Calculated properties

1. wurtzite GaN (P63mc), B on Ga's site next to Be on Ga's site, charge 0, spin 1/2, about Cs symmetry, nucleus: N with 1 B at 1.67 Å and 3 Ga at 1.98 to 2.00 Å, 2.51 Å from the atom with the most spin: HSE06 smallest-magnitude principal value of the ¹⁴N hyperfine tensor 12.5 MHz, nitrogen-14 hyperfine interaction tensor eigenvalue with the middle absolute value 12.7 MHz, A(¹⁴N) principal value (largest in magnitude) 26.3 MHz, core-polarization correction to the ¹⁴N Fermi-contact hyperfine coupling -4.36 MHz
2. wurtzite AlN (P63mc), B on Al's site next to Ca on Al's site, charge +1, spin 1, about C1 symmetry, nucleus: N with 3 Al at 1.90 to 1.92 Å and 1 Ca at 2.25 Å, 3.15 Å from the atom with the most spin: HSE06 smallest-magnitude principal value of the ¹⁴N hyperfine tensor -6.60 MHz, nitrogen-14 hyperfine interaction tensor eigenvalue with the middle absolute value -6.76 MHz, A(¹⁴N) principal value (largest in magnitude) 46.2 MHz, core-polarization correction to the ¹⁴N Fermi-contact hyperfine coupling -17.5 MHz